DFT results

Q: What does r2SCAN+rVV10 give for a surface Rh atom (bonded to H and 9 Rh, and to Si of the adsorbate; 0.1 Å above the adsorbate-free surface's top heavy atom) beside intact adsorbed SiH(NMe2)3 on bare Rh(111) (coverage 1.01 per nm²) (remark: partly dissociated, with a bond stretched by over 18%; at best metastable, as a reacted form is lower)?
A: The r(Rh-H) is 1.69 Å, the length of the shortest rhodium–rhodium bond is 2.66 Å, the longest Rh–Rh bond length is 2.76 Å and the d(Rh–Si_ads) is 2.58 Å.